Computed values

We ran HSE06 on r2SCAN geometries on an O atom (bonded to 2 In and 1 Ga; 3.21 Å from the defect) at interstitial H (charge -1; as H on metal; nearest metals Ga at 1.6 Å, Ga at 2.0 Å, Ga at 2.8 Å, Zn at 3.3 Å and In at 3.4 Å) in low-density amorphous InGaZnO4 (4.75 g/cm³) (remark: such values missed their lab check; a learned potential made the glass; usually not the lowest form at this charge) and found that its ¹⁷O quadrupole coupling C_Q (eQV_zz/h) is 5.33 MHz.